First-principles data

compound	space group	system	theory	calculated bandgap [eV]
(100)-oriented Cs2CaCl2I2 surface	I4/mmm, No. 139	5.4 Å film	r²SCAN	4.77
(110)-oriented Y2RuCo surface	Fm-3m, No. 225	14.1 Å film	HSE12s	0.00
NbTi2Sn2S10	C2/m, No. 12	free-standing 2D crystal, 2 layers	rVV10	0.00
(10-10)-oriented Ca2Cu3Ga surface	P6_3/mmc, No. 194	4.6 Å film	HISS	0.00
Hf2Au8Zn	Immm, No. 71	-	HSE	0.00
MgCd3S3Se	Pmmm, No. 47	-	HSE	0.85
(001)-oriented CaPtGe surface	P2_1/c, No. 14	3.5 Å film	HSE	0.00
(11-20)-oriented In3AlAs2Sb2 surface	P3m1, No. 156	6.6 Å film	HSE	1.30
BaCa3Pd	-	(10-10)-oriented slab, about 14 Å thick (on the ordered crystal's own axes), with Sr for the outermost Ba	HISS	0.00
(110)-oriented NbRu5Al4 surface	P4/mmm, No. 123	4.3 Å film	HSE	0.00
(110)-oriented ScTiIrNi surface	F-43m, No. 216	10.9 Å film	PBEsol+DMFT	0.00
(0001)-oriented CoNi2Cu2 surface	P-3m1, No. 164	10.2 Å film	GGA-PBEsol	0.00
Ir3Co4	R-3m, No. 166	-	PBEsol+DMFT	0.00
K4ThO4	C2/m	(010) surface, 5.6 Å film	r²SCAN	0.91
Ti4Ru2NiPtBi4	I-4, No. 82	-	HSE12	1.09
Ba4LiAg3Hf2S10	P1, No. 1	-	PBE0	2.23